Simulation summary

r²SCAN gives Cu22OTe16 [Cm, #8] a volume per atom of 20.4 Å3/atom.